the gas-phase ligand exchange BBr3 + GeH4 → BHBr2 + GeH3Br was studied in CCSD(T)//ωB97X-D3(BJ) (remark: not checked against measurements; its basis overbinds saddles with such heavy atoms, so the barrier is probably too low), where its activation enthalpy ΔH‡ at 298 K for the singlet pathway from isolated reactants equals 93.8 kJ/mol.

Within HSE06 on r²SCAN geometries, an O atom (bonded to 2 In, 1 Ga and 1 Zn; 3.59 Å from the defect) at interstitial H (charge -1; as a hydroxyl; nearest metals Ga at 2.6 Å, Ga at 2.6 Å, Ga at 2.8 Å, Ga at 3.4 Å and Zn at 3.4 Å) in In-Ga-Zn oxide (amorphous, 2:3:1 metal atomic ratio) (remark: such values missed their lab check; a learned potential made the glass; it may ionize in a larger cell; metals trap two of the electrons, and in HSE06 such forms are almost never as stable as charge +1) is found to have a ¹⁷O QCC (C_Q) of -2.67 MHz.

Within rev-vdW-DF2, the reaction Al(acac)(CH3)* → Al(acac)* + CH3* on Rh(100) (acac: acetylacetonate) is found to have a length of the breaking Al-C bond in the transition state of 2.77 Å, a ν‡ (magnitude of the imaginary frequency, fixed slab) of 129 1/cm, a net atomic Bader charges summed over the adsorbate in the transition state of 0.55 e and a ZPE(TS) − ZPE(reactant state) of -0.08 eV.

Within r²SCAN with HSE06 band edges, the Bi_B defect in cubic boron nitride (remark: spin-orbit coupling matters here, and is left out; not converged with the cell's size; an unsure finite-size correction; the host's gap may be too narrow) is found to have a transition level ε(+1/+2) measured from the VBM of 2.65 eV and a transition level ε(+1/+2) measured down from the CBM of 3.14 eV.

Within HSE06 ΔSCF on r²SCAN+rVV10 geometries, an O atom (bonded to C and Al, and to Al of the surface) of intact adsorbed AlMe2(OiPr) on am-Al2O3 with a surface F concentration of 7.2 at./nm² (areal coverage of 0.90 per square nanometer) (remark: its lab check passed, but had no case like this; one small patch, and a learned potential made the glass; the surface is metastable, as it has a lower form; a bond of the surface opens) is found to have an O 1s core-level binding energy (CLBE, from the surface's pre-adsorption vacuum level, aligned to one measured peak) of 538.42 eV and an O 1s core-level shift with respect to the substrate line of 0.70 eV.

Within hybrid DFT (HSE06), an O_P-V_In pair in InP (indium monophosphide) (charge -1, spin 1/2, about Cs symmetry, nucleus: In with 4 P at 2.55 to 2.57 Å, 2.55 Å from the atom with the most spin) (remark: the isotropic part lacks core polarization) is found to have a Fermi contact hyperfine parameter a of ¹¹⁵In of -100 MHz and a b(¹¹⁵In) (A∥ = a + 2b) of -1.56 MHz.

A freestanding nanowire (growth direction [001], diameter 0.61 nm) of PdSi (palladium monosilicide) in Pnma (periodic Pd6Si6 cell of 12 atoms, current parallel to the wire, at 300 K) was studied in PBEsol + non-self-consistent spin-orbit coupling on rescaled r²SCAN geometries (remark: not checked against measurements), where its ballistic conductance equals 1.06 G₀, its area-specific ballistic conductance G_bal/A equals 0.287 ×10¹⁵ S/m², its ballistic G/A as a fraction of the bulk value equals 0.621 and its (σ/τ)/(σ/τ)_bulk at equal constant τ equals 0.167.

An O atom (neighbours Zn at 2.05 Å (which has 4 O), In at 2.11 Å (4 O), Zn at 2.14 Å (5 O), Zn at 2.14 Å (5 O); 2.36 Å from the defect) at an O vacancy with one H 4.6 Å away (charge -1; as H on metal; the missing O was bonded to 3 In and 1 Zn; the metals nearest to the vacant site are In at 1.7 Å, In at 2.3 Å, In at 2.5 Å, In at 2.5 Å and Zn at 3.5 Å) in amorphous oxide of In and Zn in the atomic ratio 1:1 was studied in HSE06 ΔSCF on r²SCAN geometries (remark: not checked against measurements; a learned potential made the glass; it may ionize in a larger cell; metals trap two of the electrons, and in HSE06 such forms are almost never as stable as charge +1; without the cell's charged background, about 0.2 eV higher per unit of positive charge), where its O 1s chemical shift in binding energy, referenced to the average of all O sites in the defect-free film equals -1.53 eV.

Within HSE06-D3(BJ)//r²SCAN+rVV10, the etch step (*O)SiF3 + SF4(g) → *OSF3 + SiF4(g) (SF4 breaking the last Si-O back bond; once the site has reacted with 1 HF) on α-quartz SiO2(0001) with 9.7 geminal silanols per nm² (1.44 nm² cell) is found to have a calculated band gap of the thin slab before the reaction step, including surface states of 7.45 eV, a vacuum-referenced highest occupied eigenvalue of the slab prior to the step of -9.12 eV, a vacuum-referenced lowest unoccupied eigenvalue of the slab prior to the step of -1.67 eV, a calculated gap between the highest occupied and lowest unoccupied levels of the thin slab, surface states included, after the step and loss of any gaseous product of 6.20 eV, a highest occupied eigenvalue of the reacted slab, referenced to the vacuum level, with no gas-phase products present of -8.81 eV and a vacuum-referenced energy of the slab's lowest unoccupied state after reaction and desorption of any volatile product of -2.62 eV.

Within hybrid DFT (HSE06), an N vacancy near the interface of Al2O3 on Al0.25Ga0.75N(0001) (6.1 Å into the Al0.25Ga0.75N from interface 2, the N face, (000-1), of Al0.25Ga0.75N against Al2O3, at a site bonded to 1 Al + 3 Ga) (remark: one site in one model; a metastable level; this method missed its lab check) is found to have a (+2/+1) charge transition level above the VBM of amorphous Al2O3 of 1.64 eV and a (+2/+1) charge transition level below the CBM of amorphous Al2O3 of 3.79 eV.

Within B2GP-PLYP-D3(BJ)//ωB97X-D3(BJ), the gas-phase ion-pair formation e⁻ + CoCp(CO)(CNMe) → Co(CO)(CNMe)⁺ + Cp⁻ + e⁻ (CNMe: methyl isocyanide) (remark: not checked against measurements) is found to have a thermodynamic threshold (T = 0 K) of 8.35 eV.

Within HSE06 on r²SCAN geometries, an O atom (bonded to 2 In and 1 Ga; to 2 In and 2 Ga without the defect; 3.00 Å from the defect) at two interstitial H from a split H2 (charge 0; as one H on metal and a hydroxyl; the metals nearest to either H are In at 1.8 Å, Ga at 2.6 Å, In at 2.7 Å, In at 2.7 Å and In at 2.8 Å) in amorphous oxide of In and Ga in the atomic ratio 2:1 (remark: such values missed their lab check; a learned potential made the glass; the sign means little, as η is near 1) is found to have a ¹⁷O QCC (C_Q) of -4.17 MHz.

Within HISS, a V_O-H_i pair in ordered Hf0.5Zr0.5O2 in Pc (O site, CN = 1 Hf + 2 Zr, ⟨d⟩ = 2.11 Å, M = 0 μB (q = -1) and 1 μB (q = -2), metastable geometry for q = -1) (remark: the host also self-traps holes; such values missed their lab check) is found to have a FWHM at 0 K of the luminescence from hole capture by a centre of charge -2 of 0.49 eV.

A Si atom (in Cl4H3N2Si2; bonded to 3 Cl and Si) of the adsorbed product of the step N-Si(SiCl3)Cl2* + N2H4 → N-Si(SiCl3)Cl(NHNH2)* + HCl (earlier: Si2Cl6 binds at N-H and loses Cl as HCl; SiCl3 = trichlorosilyl) on β-Si3N4(0001) slab terminated by 6.0 NH2 and 6.0 NH per square nanometer of surface (areal coverage of 0.67 per square nanometer) was studied in HSE06 ΔSCF on r²SCAN+rVV10 geometries (remark: not checked against measurements; the product may have lower forms), where its Si 2p3/2 core-electron binding energy shift (ΔCEBE) relative to Si bound to 3 Cl and Si in an isolated Si2Cl6 molecule equals -1.91 eV.

the decomposition of surface-bound N2O to surface-bound NO and N on Mo(110) with 2.9 coadsorbed (CH3)3CN per nm² (supercell area of 1.75 nm²) was studied in harmonic transition-state theory on r²SCAN+rVV10//rev-vdW-DF2 (remark: the same calculation in rev-vdW-DF2 missed its lab check on clean surfaces' barriers), where its lg(k_rev/s⁻¹) at 300 °C, site-normalised, unit coverages equals -11.9 and its decadic logarithm of the reactive sticking coefficient at 300 °C in the absence of blocking by the layer equals 0.0.

Be on Si's site in NiSi in Pnma was studied in PBEsol on r²SCAN geometries (remark: not checked against measurements), where its Be impurity formation energy, referenced to bulk Be and bulk Si equals 0.61 eV.

Within PBEsol ΔSCF on r²SCAN+rVV10 geometries, a surface O atom (bonded to H and 2 La, and to Ti of the adsorbate; 0.1 Å above the adsorbate-free surface's top heavy atom) beside the adsorbed product of the step O-Ti(NMe2)3* + H2O → O-Ti(NMe2)2(OH)* + HNMe2 (earlier: Ti(NMe2)4 binds at O-H and loses NMe2 as HNMe2) on hydroxylated hexagonal La2O3(0001), with 10.0 OH per nm² (coverage 0.83 per nm²) (remark: its lab check passed, but had no case like this; one of several forms of this termination; the surface is metastable, as it has a lower form; the product may have lower forms; a little less sure, as it converged slowly) is found to have an O 1s core-level binding energy (CLBE, from the surface's pre-adsorption vacuum level, aligned to one measured peak) of 534.66 eV.

Within r²SCAN+rVV10//rev-vdW-DF2, the reaction 1/3 Pt(s) + CH3CH2I(g) → 1/3 PtI3(s) + 3/4 C(s) + 5/4 CH4(g) (remark: not checked against measurements) is found to have a reaction energy without zero-point or thermal corrections of -1.12 eV, a Gibbs free energy of reaction at 200 °C and 1 bar partial pressure of each gas of -1.13 eV, a Gibbs free energy of reaction at 300 °C and 1 bar partial pressure of each gas of -1.12 eV and a Gibbs free energy of reaction at 400 °C and 1 bar partial pressure of each gas of -1.12 eV.

Within PBEsol on rescaled r²SCAN geometries, the O_i defect in NiSi2 (nickel disilicide) in Fm-3m (H2O/H2 atmosphere at 1 bar per gas, in the absence of compound formation) (remark: not checked against measurements) is found to have a common logarithm of the equilibrium O-to-host atom ratio in solid solution at 100 °C of -21.5, a common logarithm of the equilibrium O-to-host atom ratio in solid solution at 400 °C of -12.6 and a common logarithm of the equilibrium O-to-host atom ratio in solid solution at 800 °C of -8.3.

Mn on Ga's site next to S on N's site in wurtzite GaN in P63mc (net spin 3 μB at charge +2 and 4 μB at charge +1) was studied in HISS (remark: the pair isn't bound at some charges; such values missed their lab check), where its vertical emission energy for radiative capture of an electron by the defect in charge state +2 equals 3.16 eV and its Franck-Condon photoionization energy for hole release from charge +2 equals 0.90 eV.

An F atom (bonded to Zn of the surface; accepting 2 H bonds from O) of reacted NF3 (split into NO (with O from the slab, on O) and 3 × F (on Zn)) on hydroxylated wurtzite ZnO(0001) surface with 5.6 OH per nm² in bridge sites (areal coverage of 0.92 per square nanometer) was studied in HSE06 ΔSCF on r²SCAN+rVV10 geometries (remark: its lab check passed, but had no case like this; the slab has an unscreened polarization field; the slab's own field lowers the top's lines by roughly 0.2 eV against the substrate's; other products may be lower), where its F 1s core-level binding energy (CLBE, from the surface's pre-adsorption vacuum level, aligned to one measured peak) equals 687.53 eV.

Within DFT (r2SCAN), an O atom (neighbours In at 2.06 Å (which has 6 O), In at 2.06 Å (6 O), In at 2.13 Å (6 O); 3.76 Å from the defect) at interstitial H (charge -1; as H on metal; nearest metals Ga at 1.5 Å, In at 2.3 Å, Ga at 3.4 Å, Ga at 3.7 Å and Zn at 3.8 Å) in In-Ga-Zn oxide (amorphous, 3:2:1 metal atomic ratio) (remark: such values missed their lab check; a learned potential made the glass; usually not the lowest form at this charge; includes a lasting rearrangement of the glass) is found to have a ¹⁷O QCC (C_Q) of 4.34 MHz and an EFG asymmetry parameter η of 0.46.

Within DFT (r2SCAN), the Fe_Al defect in NbAl3 (niobium trialuminide) in I4/mmm (most favorable crystallographically distinct site, rich conditions limited only by the pure elements or spontaneous vacancies, no other intermetallics or compounds included) (remark: not checked against measurements) is found to have a Fe impurity formation energy in the Nb-rich limit, referenced to bulk Fe of 0.52 eV and a Fe impurity formation energy in the Al-rich limit, referenced to bulk Fe of 1.16 eV.

Within a collision-limit estimate on PBE0-D3(BJ), the gas-phase reaction Zr(nPr)(OMe)3 → Zr(OMe)3 + nPr (remark: not checked against measurements) is found to have a log10 of an upper bound on the high-pressure rate constant in s⁻¹ at 400 °C of -0.7.